Simulation summary

PBEsol on HSE06 geometries run on beta-SiC, aluminum-vacancy pair (Al_Si–V_C), 3C polytype, charge 0, spin 1/2, about Cs symmetry, nucleus: Si with 4 C at 1.87 to 1.89 Å, 3.02 Å from the atom with the most spin, mean of 2 alike (remark: another electronic state than HSE06's; the isotropic part lacks core polarization) finished: Fermi-contact hyperfine coupling a for silicon-29 = -1.86 MHz, anisotropic ²⁹Si hyperfine constant b (A∥ = a + 2b) = 0.10 MHz
DD-PBE0 on HSE06 geometries run on low quartz (SiO2), gallium-tin pair (Ga_Si–Sn_Si), charge 0, spin 1/2, about C1 symmetry, nucleus: Si with 4 O at 1.59 to 1.62 Å, 3.34 Å from the atom with the most spin (remark: the isotropic part lacks core polarization) finished: Fermi-contact hyperfine coupling a for silicon-29 = 0.58 MHz, anisotropic ²⁹Si hyperfine constant b (A∥ = a + 2b) = -0.41 MHz
PBEsol on HSE06 geometries run on Si, gallium-sulfur pair (Ga_Si–S_Si), charge 0, spin 1/2, about C3v symmetry, nucleus: Si with 4 Si at 2.35 to 2.36 Å, 3.86 Å from the atom with the most spin, mean of 3 alike (remark: probably depends on the cell's size; the isotropic part lacks core polarization) finished: Fermi-contact hyperfine coupling a for silicon-29 = -8.40 MHz, anisotropic ²⁹Si hyperfine constant b (A∥ = a + 2b) = -0.56 MHz
DFT-HSE06 run on zinc-blende SiGe (F-43m), Nb on Si's site, an ordered alloy, charge -1, spin 1, about Td symmetry, nucleus: Si with 4 Ge at 2.40 Å, 6.79 Å from the atom with the most spin, mean of 12 alike, the lower in isotropic coupling's size of 2 such (remark: the isotropic part lacks core polarization) finished: Fermi-contact hyperfine coupling a for silicon-29 = -0.59 MHz, anisotropic ²⁹Si hyperfine constant b (A∥ = a + 2b) = -0.04 MHz